DFT results

AlN [P63mc], recoiling Al atom, wurtzite structure, bonded to 4 N, 192-atom cell at 0 K, kicked along [-0.51 0.89 -0.38 -1], 42° from pointing at a bonded neighbour, on a line that passes 0.5 Å from the N atom 4.3 Å ahead, one trajectory after a recoil of 51.4 eV by r2SCAN molecular dynamics -> PKA displacement magnitude Δr(t = 35.64 fs) 4.05 Å, PKA displacement magnitude Δr(t = 54.31 fs) 4.60 Å, PKA displacement magnitude Δr(t = 81.29 fs) 4.93 Å, PKA displacement magnitude Δr(t = 120.12 fs) 4.68 Å, PKA displacement magnitude Δr(t = 181.94 fs) 4.91 Å, PKA displacement magnitude Δr(t = 271.56 fs) 4.46 Å
SiGe [F4̄3m], Ge primary knock-on atom (PKA), E_PKA = 22.6 eV, one run, T = 0 K, 144 atoms, CN = 4 (Si), initial velocity along [-0.2 -1 -0.57], 29° off the PKA→bonded neighbor vector, impact parameter b = 1.2 Å to Si 2.1 Å ahead by r2SCAN molecular dynamics -> PKA displacement magnitude Δr(t = 5.69 fs) 0.44 Å, PKA displacement magnitude Δr(t = 8.73 fs) 0.66 Å, PKA displacement magnitude Δr(t = 11.95 fs) 0.88 Å, PKA displacement magnitude Δr(t = 17.38 fs) 1.21 Å, PKA displacement magnitude Δr(t = 26.29 fs) 1.66 Å, PKA displacement magnitude Δr(t = 40.17 fs) 2.29 Å
Si3N4, recoiling N atom, β-Si3N4 structure, on a threefold axis, bonded to 3 Si, 182-atom cell at 0 K, kicked along [0.03 -0.27 0.24 1], 41° from pointing at a bonded neighbour, on a line that passes 0.9 Å from the N atom 2.7 Å ahead, one trajectory after a recoil of 17.2 eV by r2SCAN molecular dynamics -> PKA displacement magnitude Δr(t = 293.1 fs) 1.90 Å
SiC [P6₃mc], Si primary knock-on atom (PKA), 4H stacking, struck atom on one of the non-equivalent sites with 4 C first neighbours, 0 K cell of 192 atoms, knock-on direction [0.83 -1 0.17 -0.06], tilted 51° from the vector to a bonded neighbour, C atom 3.6 Å ahead along the recoil line and 0.6 Å off it, individual trajectory with 51.4 eV initial kinetic energy by r2SCAN molecular dynamics -> PKA displacement magnitude Δr(t = 415.77 fs) 3.11 Å
Al₂O₃, O primary knock-on atom (PKA), corundum, CN = 4 (Al), 190 atoms, 0 K, one run with E_PKA = 46.9 eV, direction [0.96 -1 0.04 0.74], 29° off a PKA-to-ligand vector, impact parameter b = 0.8 Å to O 2.6 Å ahead by r2SCAN molecular dynamics -> PKA displacement magnitude Δr(t = 2.84 fs) 0.66 Å, PKA displacement magnitude Δr(t = 3.81 fs) 0.86 Å, PKA displacement magnitude Δr(t = 5.93 fs) 1.22 Å, PKA displacement magnitude Δr(t = 8.52 fs) 1.58 Å, PKA displacement magnitude Δr(t = 12.81 fs) 2.06 Å, PKA displacement magnitude Δr(t = 19.08 fs) 2.44 Å